Calculated properties

When V6Cr5Fe (Immm, no. 71) is calculated with r2SCAN meta-GGA, the electronic density of states at the Fermi level N(EF) is 0.74 per eV per atom. When SrLaAu10 (Pmmm) is calculated with r2SCAN meta-GGA, the electronic density of states at the Fermi level N(EF) is 0.44 per eV per atom. We ran r2SCAN meta-GGA on ScZr3Ru4 (R-3m, no. 166) and found that its electronic density of states at the Fermi level N(EF) is 0.26 per eV per atom. When BaNd2Mn2O7 (I4/mmm, no. 139) is calculated with r2SCAN+U, the electronic density of states at the Fermi level N(EF) is 0.079 per eV per atom. When MgAu2Zn4 (R-3m, no. 166) is calculated with r2SCAN meta-GGA, the electronic density of states at the Fermi level N(EF) is 0.26 per eV per atom. We ran r2SCAN meta-GGA on Ca4Pt3Au (P4/mmm, no. 123) and found that its electronic density of states at the Fermi level N(EF) is 0.21 per eV per atom. When Ca2Rh5AlSi2 (P4/mbm, no. 127) is calculated with r2SCAN meta-GGA, the electronic density of states at the Fermi level N(EF) is 0.26 per eV per atom. We ran r2SCAN meta-GGA on Mg2Pd3In (P-3m1, no. 164) and found that its electronic density of states at the Fermi level N(EF) is 0.36 per eV per atom. We ran r2SCAN meta-GGA on Ag3Zn7Al2 (P2/m) and found that its electronic density of states at the Fermi level N(EF) is 0.22 per eV per atom. When Pd3Au2In3 (P63/mcm, no. 193) is calculated with r2SCAN meta-GGA, the electronic density of states at the Fermi level N(EF) is 0.41 per eV per atom. When Rh5CuGa4 (P4/mmm, no. 123) is calculated with r2SCAN meta-GGA, the electronic density of states at the Fermi level N(EF) is 0.30 per eV per atom. When Cu2GaTe2S (Cc, no. 9) is calculated with r2SCAN meta-GGA, the electronic density of states at the Fermi level N(EF) is 0.43 per eV per atom.